First-principles data

compound, symmetry, case, theory, remark, electron band mass [m₀], experiment
HfSnSi2O8, I-4m2, -, PBE, -, 0.43, -
monoclinic zirconia, -, +2.4% shear strain between [010] and [001], PBE, doubtful: the differences between the cells may be largely numerical noise or rounding, 1.69, -
AlGaScN3, P3m1, +1.8% shear strain between [1-100] and [11-20], LDA, doubtful, 0.45, -
AgNaH2O2, Pma2, -1.2% biaxial strain in the (010) plane, vdW-DF-cx, -, 0.63, -
HgGeSe2, Pmn21, -, PBEsol, "doubtful: the k-points may have missed a band edge, or a crossing of bands", 0.18, -
GePb2O6, C2, -, PBEsol, doubtful: the gap is so narrow that the bands may be inverted, 0.19, -
TlCl, Pm-3m, -, r2SCAN, -, 0.25, "electron mass = 0.56 m_e (CsCl structure, polaron mass, R point)"
GeF2, Pnma, +3% uniaxial strain along [010], vdW-DF, -, 1.07, -